Computed values

## ScNiRhPd [Pmmm]
DFT-r2SCAN results
Sc-site V_zz: 0.65 ×10²¹ V/m²
EFG asymmetry (Sc): 0.21
modulus of the scandium nuclear quadrupole coupling e²Qq/h: 3.47 MHz
maximum scandium nuclear quadrupole resonance (NQR) frequency: 0.739 MHz
Ni-site V_zz: -2.13 ×10²¹ V/m²
EFG asymmetry (Ni): 0.24

## SrPdGa [P6_3/mmc]
DFT-r2SCAN results
PDOS(E_F) of strontium 4d orbitals per eV per atom of Sr: 0.44
PDOS(E_F) of palladium 4d orbitals per eV per atom of Pd: 0.21
PDOS(E_F) of gallium 4s orbitals per eV per atom of Ga: 0.051
PDOS(E_F) of gallium 4p orbitals per eV per atom of Ga: 0.96

## BaCa6O(PO4)4 [R-3m]
DFT-r2SCAN results
electron effective mass for density of states calculations: 0.63 m_0
electron effective density of states (Nc) at 300 K: 1.3e+19 per cm³
energy separation between the two lowest conduction bands: 0.97 eV
effective hole mass: 15 m_0
m_dh*: 26 m_0
hole effective density of states (Nv) at 300 K: 3.3e+21 per cm³

## huntite-type YbAl3(BO3)4
r2SCAN shifted to the HSE06 gap results
direct-transition absorption onset at α = 1 × 10⁴ cm⁻¹: 3.98 eV
calculated optical absorption onset relative to E_g: 0.02 eV
direct-transition absorption onset at α = 10 × 10⁴ cm⁻¹: 4.03 eV
absorption coefficient at 589 nm from direct transitions: 0.00 per μm
limiting efficiency of a 0.5-micrometre-thick solar cell based on the direct absorption spectrum: 0.0 %

## Eu3Rh2H12 [P-3m1]
DFT-r2SCAN results
net magnetization: 1.31 T

## MgCr3(SO4)3(SeO4)3 [P1]
r2SCAN+U results
C44: 39.3 GPa
C55: 45.4 GPa
C66: 39.7 GPa
C14: 1.6 GPa
C15: -2.9 GPa
C16: -0.1 GPa

## Cs3AgF5 [P4/mbm]
DFT-r2SCAN results
Ag-site V_zz: 5.27 ×10²¹ V/m²
EFG asymmetry (Ag): 0.46

## Sr2AgCl6 [P2_1/c]
r2SCAN+rVV10 results
conduction-band effective mass at 13° from the c axis: 3.5 m_0
effective mass of conduction electrons along a direction inclined 13° to the reciprocal lattice vector a*: 11 m_0
effective mass of electrons along the crystallographic b axis: 17 m_0